Simulation summary

compound; symmetry; case; method; remark; result
A15 V3Co; -; (110)-oriented surface, spin-unpolarized; r2SCAN meta-GGA; -; specific surface energy 3.42 J/m²
LaTeCl; P4/nmm; -; derived from AMSET without the carriers' screening of phonons (r2SCAN's bands fitted to HSE06's, with spin-orbit coupling), and from the phonons' Boltzmann equation (r2SCAN+rVV10); -; peak p-type ZT at 600 K with the lattice thermal conductivity scaled from 300 K 0.172
germanium(IV) selenide (GeSe2); Fdd2, orthorhombic; wavelength: 470, thickness: 400, diameter: 20, bias: 0.8, gap: G0W0, bands: semilocal; a photodiode's simulation (drift-diffusion, with G0W0's gap and AMSET on r2SCAN's bands); -; "QE at 470 nm 0.00 %; product of 3 dB bandwidth and QE 0.00 GHz"
Hg7In; Fm-3m; -; r2SCAN meta-GGA; -; mean atomic volume 26.7 Å3/atom
Sc2HfS4; Cmmm, orthorhombic; -; DFT (PBEsol); -; "logarithmic average phonon frequency ω_log 17.2 meV; London magnetic penetration depth of the defect-free crystal 54 nm; superconducting coherence length in the clean limit 344 nm; relative spread of the superconducting gap Δ_k across the Fermi surface 81 %; λ × mean-squared phonon energy 263 meV²"
MoO(PO4); Cc; -; Meep, on r2SCAN+U with the gap of HSE06; -; "wire-grid extinction ratio (ER) at λ = 365 nm 0.6 dB; wire-grid transmission for the passed polarisation at 365 nm 95 %"
Sr6In2N; Fm-3m; -; r2SCAN meta-GGA; -; bulk modulus B 26 GPa
Ca3SbN; Pm-3m; -; r2SCAN meta-GGA; -; "D_calc 3.73 g/cm³; formation energy with respect to competing phases -130 meV/atom; cohesive energy 4.02 eV per atom"
Hf4PdAg; P4/mmm; -; the Boltzmann equation for a metal (r2SCAN, scaled by Ziman's formula, with PBEsol's spin-orbit correction); -; ρ_ph(77 K) from Ziman's formula (r2SCAN, with any SOC correction) 7.25 μΩ·cm
Ga8GeO14; Pmc21; (001) surface; r2SCAN meta-GGA; may be polar; specific surface energy 1.15 J/m²
SnN2; Pa-3; -; r2SCAN meta-GGA; -; theoretical band-gap energy 1.59 eV
MgBeSn2As4; I-4, tetragonal; -; perturbation theory (r2SCAN); -; optical dielectric constant (AMSET input) 11.0
clinoenstatite-type magnesium metagermanate; -; -; r2SCAN's bands fitted to HSE06's (with spin-orbit coupling); -; E_g of the adopted band structure in HSE06 with spin-orbit interaction 4.61 eV
Pr2NiTiO6; P2_1/c, monoclinic; -; r2SCAN+U; without scattering by spins; "κ_ph,a (300 K, r2SCAN+U BTE) 5.42 W/m-K; κ_lat,b (300 K, BTE, r²SCAN+U) 4.04 W/m-K; lattice thermal conductivity along the c axis at 300 K (BTE, r2SCAN+U) 5.64 W/m-K; r2SCAN+U Boltzmann-transport lattice thermal conductivity κ_l along the highest-κ direction at 300 K 5.72 W/m-K; average κ_L at 300 K without isotope scattering (r2SCAN+U, phonon BTE) 5.07 W/m-K"
Sc5GaS4; I4/m; -; r2SCAN meta-GGA; -; bulk modulus B 95 GPa
La3Bi2Se; P-3m1, trigonal; -; DFT (PBEsol); -; E_f -1.37 eV per atom
strontium diazide (Sr(N3)2); Fddd, orthorhombic; -; HSE06 with spin-orbit coupling; -; "HSE06 direct–fundamental gap difference including SOC 0.08 eV; HSE06 band gap reduction due to spin-orbit coupling 0.00 eV"
Sb2TeS5; Cmcm; -; r2SCAN+D4; -; mean atomic volume 30.0 Å3/atom
NaAuIn2; Cmcm, orthorhombic; -; the Boltzmann equation for a metal (r2SCAN, scaled by Ziman's formula, with PBEsol's spin-orbit correction); -; ρ_ph(77 K) from Ziman's formula (r2SCAN, with any SOC correction) 4.17 μΩ·cm
Mg2Sn2As3P; C2, monoclinic; temperature: 900, bands: hse06, carriers: electrons, doping: 19; r2SCAN's bands fitted to HSE06's (with spin-orbit coupling); -; E_g of the adopted band structure in HSE06 with spin-orbit interaction 1.42 eV
Ca3WO6; P21/c; -; HSEsol; -; magnetic moment per atom 0.00 μB/atom
Lu2TeO6; P42/mnm; -; perturbation theory (r2SCAN); -; optical dielectric constant (AMSET input) 3.8
Ag2HgSnTe2S2; C2; -; HSE06 hybrid DFT; -; theoretical minimum direct band gap 0.83 eV
LiFe6Ge4; R-3m, rhombohedral; -; r2SCAN meta-GGA; -; bulk modulus B 125 GPa